r2SCAN gives the (110) surface of Heusler Co₂VGa an O adsorption energy (r2SCAN) of -1.556 eV.
r2SCAN gives the (101̄0) surface of TmMn₆Ge₆ [P6/mmm] an O adsorption energy (r2SCAN) of -1.40 eV, a N adsorption energy (r2SCAN) of -1.43 eV and an E_ads(N) − E_ads(O) (r2SCAN) of -0.028 eV.
r2SCAN gives the (112̄1) surface of Y₃Rh₂In₃ [P6̄2m] an O adsorption energy (r2SCAN) of -1.827 eV.
r2SCAN gives the (10-10) surface of Ta4AlC3 [P63/mmc] an O adsorption energy (r2SCAN) of -2.263 eV.
r2SCAN predicts that the (110) surface of NbMnCo2 [Fm-3m] (slab: large) has an O adsorption energy (r2SCAN) of -1.963 eV.
r2SCAN predicts that Rh₅B₂ [C2/c] (remark: +0.24 eV and −0.68 eV on other faces) has an O adsorption energy (r2SCAN) of -0.68 eV.
r2SCAN gives the (001) surface of Fe₅Co₆Al [Immm] an O adsorption energy (r2SCAN) of -0.848 eV.
r2SCAN predicts that the (102̄) surface of FeCo₆Ga₃ [P2₁/m] has an O adsorption energy (r2SCAN) of -0.23 eV, a N adsorption energy (r2SCAN) of -0.40 eV and an E_ads(N) − E_ads(O) (r2SCAN) of -0.173 eV.
r2SCAN gives the (111) surface of gold (Au) [Fm3̄m] an O adsorption energy (r2SCAN) of 2.367 eV, a DFT-r2SCAN OOH adsorption energy of 4.51 eV and a difference in adsorption energy (O minus OOH) at the r2SCAN level of -2.14 eV.
r2SCAN gives the (111) surface of Mn₂ZnGa [P4/mmm] an O adsorption energy (r2SCAN) of -0.84 eV, a N adsorption energy (r2SCAN) of -0.21 eV and an E_ads(N) − E_ads(O) (r2SCAN) of 0.63 eV.
r2SCAN gives the (101̄4) surface of TiTaC₂ [R3̄m] an O adsorption energy (r2SCAN) of 0.442 eV.
r2SCAN predicts that the (112) surface of MoB [I41/amd] (slab: large) has an O adsorption energy (r2SCAN) of -1.06 eV.
r2SCAN gives Nb4WSi3 [I4/mcm] an O adsorption energy (r2SCAN) of -2.451 eV.
r2SCAN gives the (10-12) surface of Mn5Ge3 [P63/mcm] an O adsorption energy (r2SCAN) of -0.586 eV.
r2SCAN gives the (101) surface of ScWSi [Pnma] an O adsorption energy (r2SCAN) of -3.31 eV.
r2SCAN predicts that the (110) surface of Co₂MnSn [Fm3̄m] has an O adsorption energy (r2SCAN) of -0.773 eV.
r2SCAN predicts that the (110) surface of Nb₃AuZn [P2₁3] has an O adsorption energy (r2SCAN) of -2.028 eV, a DFT-r2SCAN OOH adsorption energy of 1.81 eV and a difference in adsorption energy (O minus OOH) at the r2SCAN level of -3.83 eV.
r2SCAN gives the (001) surface of DyFeCo₃Ga [P2/m] an O adsorption energy (r2SCAN) of -2.16 eV, a N adsorption energy (r2SCAN) of -0.94 eV and an E_ads(N) − E_ads(O) (r2SCAN) of 1.219 eV.
r2SCAN gives the (101) surface of ScPtSi [Pnma] an O adsorption energy (r2SCAN) of -1.986 eV.